compound  space group  method  remark  net magnetic moment [μB/atom]
HoBiS₃  Pnma, orthorhombic  r²SCAN  4f moments left out  0.00
Au2SnF8  P-1  r²SCAN+rVV10  -  0.00
ScCo2Sn2  Pmmn  r²SCAN  -  0.00
Mg₂Mn(PO₄)₂  P2₁/c, monoclinic  r²SCAN+U  -  0.00
In₂Te₂S  Cc, monoclinic  r²SCAN  -  0.00
Y₃IrO₆  R-3, rhombohedral  r²SCAN  -  0.00
WMo₂O₈  P-3m1, trigonal  r²SCANh  -  0.02
Sr₃CaHf₄O₁₂  Pm, monoclinic  PBE0  -  0.00